Compound, Case, Theory, Remark, Result
isolated slab with 8 metal-atom layers built from bulk ferroelectric Pca21 HfO2 in the (110) orientation, "polar axis c, with 1 × (3 O replaced by 2 N) on each face per 36 Å² cell", PBEsol on r2SCAN+rVV10 geometries, not checked against measurements, "surface energy (mean of both faces, relative to the crystal and free NH3 and H2O at 0 K) 3.50 J/m²; energy relative to the bulk monoclinic (P21/c) phase and free NH3 and H2O at 0 K 1057.5 meV per cation; energy of the crystal that it was cut from relative to the bulk monoclinic (P21/c) phase 60.0 meV per cation; energy change from the bare film (per 3 O replaced by 2 N, taking up NH3 and giving off H2O, negative if favorable) 4.149 eV; magnitude of the difference between its faces' vacuum levels 0.01 eV"
a free-standing (100) film of 6 cation layers cut from monoclinic (P21/c) Hf0.5Zr0.5O2, "Hf and Zr in alternate planes, with 1 H2O taken up on each face per 27 Å² cell", one-shot HSE06 on r2SCAN+rVV10 orbitals and geometries, the same calculation in r2SCAN+rVV10 missed its lab check, "surface energy (mean of both faces, relative to the crystal and free H2O at 0 K) 0.74 J/m²; energy change from the bare film (per H2O taken up, negative if favorable) -1.682 eV"
free-standing (-101) slab of monoclinic (P21/c) ZrO2 with 8 cation layers, with 3 × (O replaced by 2 F) on each face per 35 Å² cell, r2SCAN on r2SCAN+rVV10 geometries, not checked against measurements, "surface energy (mean of both faces, relative to the crystal and free HF and H2O at 0 K) -1.11 J/m²; energy relative to the bulk monoclinic (P21/c) phase and free HF and H2O at 0 K -305.6 meV per cation; energy change from the bare film (per O replaced by 2 F, taking up HF and giving off H2O, negative if favorable) -1.894 eV; magnitude of the difference between its faces' vacuum levels 0.00 eV"